Computed values

Ru2VGa in Fm-3m
functional: r²SCAN
ratio of the density of states at the Fermi level to its mean on the emptier side: 0.23
mean density of states on the emptier side: 0.57 per eV per atom

PmPd2Cu3 in Imm2
functional: r²SCAN
ratio of the density of states at the Fermi level to its mean on the emptier side: 0.61
mean density of states on the emptier side: 0.43 per eV per atom

WRu3Ga2 in P4/nmm
functional: r²SCAN
ratio of the density of states at the Fermi level to its mean on the emptier side: 0.54
mean density of states on the emptier side: 0.34 per eV per atom

LaPdBi in P6_3mc
functional: r²SCAN
ratio of the density of states at the Fermi level to its mean on the emptier side: 0.13
mean density of states on the emptier side: 0.56 per eV per atom